{"compound": "Σ33 (225)[1-10] symmetric tilt grain boundary in diamond-cubic Si", "method": "HSE06", "remark": "from thin grains and few k-points, so it can be tenths of an eV off", "theoretical Eg [eV]": 1.23, "highest occupied level relative to the bulk valence band maximum [eV]": -0.07, "lowest unoccupied level relative to the bulk conduction band minimum [eV]": 0.03}